We ran r²SCAN+rVV10 and r²SCAN on monoclinic AgZnGaTe3 (Cm) and found that its largest longitudinal piezoelectric stress constant is 0.11 C/m², its longitudinal piezoelectric d constant maximised over direction is 2.2 pC/N, its max. piezo charge constant d (shear mode) is 5.0 pC/N, its abs(dh) is 0.7 pC/N, its highest longitudinal piezoelectric coefficient g is 20.8 mV m/N and its largest squared thickness coupling factor is 0.1 %. We ran r²SCAN + spin-orbit coupling on electrons in GaVO4 (I-4) and found that its thermopower at 900 K for a doping level of 1e+18 cm⁻³ is -739 μV K⁻¹, its thermopower at 900 K for a doping level of 1e+19 cm⁻³ is -541 μV K⁻¹, its thermopower at 900 K for a doping level of 1e+20 cm⁻³ is -344 μV K⁻¹ and its thermopower at 900 K for a doping level of 1e+21 cm⁻³ is -159 μV K⁻¹. When trigonal CoBPO4(OH)2 (P3_121) is calculated with r²SCAN+U and HSE06, the εs is 6. When mixed-valence perovskite CsAuBr3 is calculated with r²SCAN and r²SCAN+rVV10, the clamped-ion dielectric permittivity ε(∞) is 12.5, the lattice contribution to the permittivity ε_latt is 4.14, the index of refraction is 3.54, the optical anisotropy Δn is 2.031, the normal-incidence reflectance below the band gap is 0.313 and the optical polarizability is 31.4 Å³ per formula unit.